Σ3 (112)[1-10] symmetric tilt CSL boundary in CsCl-type NiAl with Ni substituted by S, one solute atom per 0.80 nm² by RPBE (remark: not checked against measurements) -> solute binding energy at the most stable site relative to a substitutional site in bulk NiAl, negative if bound -0.63 eV